Within LAK ΔSCF on r²SCAN geometries, an added Al atom (bonded to 5 O at 1.85 to 1.95 Å; 2.3 Å into the amorphous HfO2 from the electrode's outer plane) at Al on N's site (2.3 Å into the amorphous HfO2 from the electrode's outer plane) in a stack of a-HfO$_2$/a-SiO$_2$ between TiN(001) electrodes with 1.7 extra O atoms per nm² (remark: atoms' shifts narrowly missed their lab check; one small model of the interface; includes a wider rearrangement of the stack; atoms move off their sites; the oxide's binding energies are probably too high) is found to have a core-level Al 2p binding energy (from the Fermi level, calibrated to one measured line) of 75.66 eV.
Zn/Si co-substituted wurtzite AlN with cation-site fractions of 12.5% Zn and 12.5% Si (0 GPa, Al$_{36}$Zn$_6$Si$_6$N$_{48}$ quasirandom supercell, single configuration) was studied in r²SCAN (remark: the same calculation in r2SCAN+rVV10 missed its lab check), where its optical permittivity perpendicular to c equals 4.39 and its optical permittivity along c equals 4.59.
H interstitial in 2:1:3 (In:Ga:Zn) amorphous In-Ga-Zn oxide (162-atom cell, configuration 6, Fermi energy at the conduction band edge, ½H$_2$ reference) was studied in r²SCAN (remark: a learned potential made the glass; not checked against measurements), where its formation energy at the most stable site (charge +1) equals -1.51 eV and its formation energy at the most stable site (charge -1, counting only the hydride at -1) equals 1.01 eV.
oxygen vacancy in amorphous In–Ga–O (In:Ga = 1:5) (mean value over samples) was studied in r²SCAN + transition-state theory (remark: a learned potential made the glass; not checked against measurements), where its log10 of the defect's diffusivity in cm²/s (charge +2, at 100 °C) equals -22.0, its log10 of the defect's diffusivity in cm²/s (charge +2, at 200 °C) equals -17.7, its log10 of the defect's diffusivity in cm²/s (charge +2, at 300 °C) equals -14.9 and its log10 of the defect's diffusivity in cm²/s (charge +2, at 400 °C) equals -13.0.
Within RPBE//r²SCAN+rVV10, the reaction Hf(NEtMe)4 → C12H31HfN4* + H* (by C-H scission, on the surface's metal atoms; Hf(NEtMe)4 = tetrakis(ethylmethylamido)hafnium) on W(110), with half a layer of O in threefold hollows (2×1) (1.13 nm² cell) (remark: r2SCAN+rVV10 missed its lab check on barriers; crowded by its periodic images) is found to have an activation barrier (from the adsorbed state) of 0.43 eV and a transition-state energy (relative to the separated reactants) of 1.95 eV.
Interstitial Ti in 4H-SiC (space group P63mc) (4H polytype, charge 0, spin 1, about Cs symmetry, nucleus: Si with 4 C at 1.79 to 1.99 Å and 1 Ti at 2.22 Å, 2.22 Å from the atom with the most spin, mean of 2 alike) was studied in DD-PBE0 on HSE06 geometries (remark: the ground state is unsure; the isotropic part lacks core polarization), where its isotropic ²⁹Si hyperfine coupling a equals -5.95 MHz and its axial ²⁹Si hyperfine coupling b (A∥ = a + 2b) equals -2.56 MHz.
interstitial molecular N$_2$ in amorphous In-Ga-Zn-O with In:Ga:Zn of 3:2:1 (charge 0, as an N2 molecule, with N bonded to no metal, and N bonded to In at 2.63 Å) was studied in r²SCAN (remark: a learned potential made the glass), where its N-N bond length equals 1.096 Å, its highest harmonic wavenumber of the defect's atoms, with the host held equals 2364 cm-1 and its mean Bader charge of that N equals -0.05 e.
CO$_2$* dissociation to CO* + O* on O/Rh(211) with an initial coverage of 15.0 O atoms/nm² (in-plane cell area 1.07 nm²) was studied in optB88-vdW//rev-vdW-DF2 (remark: the same calculation in rev-vdW-DF2 missed its lab check on clean surfaces' barriers; the barrier may be too high, as the path starts above the reactants' lowest state; the layer rearranges into a higher form than its reference, and a lower one may exist; the search may have missed a lower arrangement of the layer), where its energy of the transition state relative to the gas-phase reactant equals 2.34 eV.
C on O's site next to F on O's site in monoclinic HfO2 (space group P21/c) (in its lowest form at each charge) was studied in DD-r²SCAN (remark: the pair may not be bound; the supercell may bias an open shell's anisotropy; not checked against measurements), where its slope of the formation energy with tensile biaxial strain in the (001) plane (charge +4, Fermi level at the valence band top) equals -59 meV/% and its slope of the formation energy with tensile strain under uniaxial stress along [100] (charge +4, Fermi level at the valence band top) equals 95 meV/%.
Within r²SCAN ΔSCF, As$_{Si}$ in low quartz (silicon(IV) oxide) (charge -1, atom: O with 1 Si at 1.57 Å and 1 As at 1.94 Å, 1.9 Å from the defect) (remark: such values missed their lab check) is found to have a core-level O 1s binding-energy shift (relative to the perfect crystal) of -3.25 eV, an initial-state part of the O 1s shift (relative to the perfect crystal) of -2.50 eV and a final-state (screening) part of the O 1s shift (relative to the perfect crystal) of -0.75 eV.
the first transition state in the aqueous cleavage of the Si-O bond of Si(CH2Cl)(OH)2-OSiH3 (a cluster model of a low-k film or a silane's monolayer) by F⁻ (3 further explicit waters, etchant at 1 mol/L, associative path; at this point: Si-F forms) was studied in ωB97M-V/SMD//B3LYP-D4, where its Si-O Wiberg bond order (bond to the leaving group) equals 0.64, its intrinsic atomic orbital charge on the central Si equals 1.80 e, its intrinsic atomic orbital charge on the leaving O equals -1.03 e and its Si-F Wiberg bond order (forming bond) equals 0.21.
The reaction MoCl5 → MoCl4* + Cl* at a full inhibitor layer of hexafluoroacetylacetone (enol) (bound by Hhfac + OH* → C5HO2F6* + H2O; 2.7 per nm²), less one molecule per cell, on amorphous Al2O3 with 7.2 OH per nm² (1.11 nm² cell) was studied in rev-vdW-DF2//r²SCAN+rVV10 (remark: not checked against measurements; in the adsorbed product the ligand only bridges to the surface; one patch of a glass that a learned potential made; the slab has a lower form), where its reaction energy (from the separated reactants to the adsorbed products) equals -0.14 eV.